Computed values

* tetragonal AgGaSi2P4 (space group #82): r2SCAN+rVV10 bulk modulus B 97 GPa
* monoclinic Ca2Fe2N3 (space group #12): DFT (r2SCAN) bulk modulus B 114 GPa